GGA-PBE gives rhombohedral ScFeLa2O6 (space group R-3, No. 148) a calculated density of 6.277 g/cm3, an average nearest-neighbor distance of 2.079 Å, an a of 5.689 Å, a c-axis lattice parameter of 13.44 Å and a ⟨d_NN⟩ (Sc site, 6-fold coordination) of 2.087 Å. r²SCAN predicts that tetragonal RuZrCa2O6 (space group P4/mmm, No. 123) has a calculated density of 4.746 g/cm3, an average nearest-neighbor distance of 2.137 Å, an a of 4.012 Å, a c-axis lattice parameter of 8.009 Å and a ⟨d_NN⟩ (Ca site, 12-fold coordination) of 2.836 Å.